Computed values

| Crystal | Symmetry | Theory | Remark | Result |
|---|---|---|---|---|
| V₃W on a-ZrO₂ | - | r²SCAN with HSE06 band edges | a learned potential made the glass; doubtful | φBp 3.98 eV |
| SnO(001) with a cubic GeTe(100) overlayer | - | r²SCAN+rVV10 | - | work of separation per unit area 0.294 J/m²; shortest distance across the interface 3.59 Å; potential step due to the interface dipole 0.120 eV |
| 1L-Mo₀.₅W₀.₅Se₂/1L-MoS₂ | - | r²SCAN+rVV10 with HSE06 band edges | - | Ec(Mo₀.₅W₀.₅Se₂) - Ec(MoS₂) 0.478 eV |
| Ccce AuSn4(010) on P213 RuSi(100) | - | r²SCAN+rVV10 | - | shortest distance across the interface 2.66 Å; potential step due to the interface dipole -0.257 eV |
| Nd₂S₃(100) with a PaOBr₃(101̄) overlayer | - | r²SCAN+rVV10 | - | work of separation per unit area 0.344 J/m²; shortest distance across the interface 2.75 Å; potential step due to the interface dipole 0.176 eV |
| Cmcm InBr(010) on P63/mmc MoTe2(0001), fit 2 | - | r²SCAN+rVV10 | - | work of separation per unit area 0.340 J/m²; shortest distance across the interface 3.60 Å; potential step due to the interface dipole -0.218 eV |
| Zr2B | R-3m | r2SCAN | - | G-modulus 65 GPa; elastic modulus (E) 166 GPa |
| YB₁₂(111) with a Sn(101) overlayer, coincidence cell 2 | - | r²SCAN+rVV10 | - | shortest distance across the interface 2.35 Å |